DFT results

orthorhombic O7 Sn3 Zn1 (No. 31), temperature: 300
functional: Boltzmann equation in r²SCAN
average κ_L at 300 K (BTE, r2SCAN): 18.30 W/mK
r2SCAN phonon thermal conductivity κ_ph in the direction of poorest heat conduction at 300 K: 9.60 W/mK
κ_L,max/κ_L,min (r2SCAN, 300 K): 3.1
mean relative phonon linewidth at 300 K (r2SCAN): 0.9 %
off-diagonal share of the lattice thermal conductivity at 300 K from r2SCAN Boltzmann transport: 2.00 %

tetragonal SiS2 (No. 122)
functional: r²SCAN
bulk modulus K: 30 GPa

trigonal Au1 Cd1 Hg1 (No. 156)
functional: r²SCAN+rVV10
magnetization M: 0.00 μB/atom

tetragonal O4 Pb3 (No. 135)
functional: derived from AMSET without the carriers' screening of phonons (r²SCAN's bands fitted to HSE06's, with spin-orbit coupling), and from the phonons' Boltzmann equation (r²SCAN)
dimensionless figure of merit at 900 K, optimized over hole concentration, with the phonon thermal conductivity scaled from 300 K: 0.43

orthorhombic As1 In1 S3 (No. 36)
functional: r²SCAN
electronic part of the relative permittivity at the r²SCAN level: 9.49

tetragonal Ga4 N5 Zn1 (No. 82)
functional: G0W0 from r²SCAN
band narrowing at E_F from r2SCAN to G0W0: 0.00 %
G0W0 occupied bandwidth (r2SCAN starting point): 7.00 eV
Fermi-level renormalisation factor Z from single-shot GW on r²SCAN: 0.59

monoclinic Mn1 O4 Pt1 (No. 10), (10-2)-oriented surface
functional: r²SCAN
remark: may be polar
specific surface energy: 1.53 J/m2

monoclinic Cs1 Hg1 Sc1 Se3 (No. 11)
functional: HSEsol
magnetization M: 0.00 μB/atom